Simulation summary

Task: estimate the GFN1-xTB (tight binding) result for orthorhombic Sn4CSi3 (space group Amm2).
Answer: V/N 23.2 Å^3/atom

Q: What does PBEsol give for ZrHf2Zn3 (space group P4/mmm)?
A: The V/N is 17.5 Å^3/atom.